DFT results

compound	symmetry	functional	result
MnLi2SiS4	Pna2_1	r²SCAN	largest on-site spin moment (sphere-integrated) 4.20 μ_B; energy of the lowest competing magnetic order relative to the lowest altermagnetic order -1.3 meV per magnetic atom
UYSi2O8	I-4m2	r2SCAN+U	largest on-site spin moment (sphere-integrated) 0.90 μ_B
ZrMg4Sc5	P4/mmm	r²SCAN	largest on-site spin moment (sphere-integrated) 0.23 μ_B
Al2V5	C2/m	r²SCAN	largest on-site spin moment (sphere-integrated) 1.27 μ_B
Fe4Mn2GeSi	R-3m	r²SCAN	largest on-site spin moment (sphere-integrated) 2.84 μ_B
AuGeP2O8	C2/m	r²SCAN	largest on-site spin moment (sphere-integrated) 0.43 μ_B
ReUB3	P6_3/mmc	r²SCAN	largest on-site spin moment (sphere-integrated) 0.53 μ_B
Co2Ag5F12	C2/m	r2SCAN+U	largest on-site spin moment (sphere-integrated) 3.02 μ_B
Al11CrY	C2/m	r²SCAN	largest on-site spin moment (sphere-integrated) 2.12 μ_B
Ba3In2NpO9	P-3m1	r2SCAN+U	largest on-site spin moment (sphere-integrated) 1.05 μ_B
Ta3NbMn8	P3m1	r²SCAN	largest on-site spin moment (sphere-integrated) 2.83 μ_B
MoLiSiO4	Cmcm	r2SCAN+U	largest on-site spin moment (sphere-integrated) 1.74 μ_B; energy of the lowest competing magnetic order relative to the lowest altermagnetic order -0.7 meV per magnetic atom
IrFeCu2O4	P-3m1	r2SCAN+U	largest on-site spin moment (sphere-integrated) 4.00 μ_B
Sc4ZnC2Bi	P-6m2	r²SCAN	largest on-site spin moment (sphere-integrated) 0.17 μ_B
CrMg2B6	Pbam	r²SCAN	largest on-site spin moment (sphere-integrated) 2.11 μ_B; energy of the lowest competing magnetic order relative to the lowest altermagnetic order -120 meV per magnetic atom
Ru2Ba6ON6	R-3	r²SCAN	largest on-site spin moment (sphere-integrated) 0.56 μ_B